Calculated properties

With Boltzmann equation in r2SCAN+rVV10, we obtain for SnZrTe4 (Cmc21) a ratio of coherence conductivity κ_c to total lattice thermal conductivity κ_L at room temperature (BTE with the r2SCAN functional) of 2.00 %, a ratio of maximum to minimum directional lattice thermal conductivity at room temperature from the Boltzmann transport equation with the r2SCAN functional of 7.21, a κ_lat along the lowest-conductivity axis (T = 300 K, r2SCAN+rVV10) of 0.82 W/m·K, a mode-averaged phonon linewidth normalized by frequency at room temperature in r2SCAN with van der Waals corrections of 1.7 % and a Tr(κ_L)/3 at room temperature from DFT (r2SCAN) and the Boltzmann transport equation of 2.92 W/m·K.
Calculations on chalcopyrite BeSiSb2 with Boltzmann equation in r2SCAN+rVV10 yield a ratio of coherence conductivity κ_c to total lattice thermal conductivity κ_L at room temperature (BTE with the r2SCAN functional) of 0.16 %, a ratio of maximum to minimum directional lattice thermal conductivity at room temperature from the Boltzmann transport equation with the r2SCAN functional of 1.07, a lowest directional κ_L at room temperature (r2SCAN, phonon BTE) of 77.02 W/m·K, a mean phonon Γ/ω at room temperature (r2SCAN BTE) of 0.15 % and a Tr(κ_L)/3 at room temperature from DFT (r2SCAN) and the Boltzmann transport equation of 80.38 W/m·K.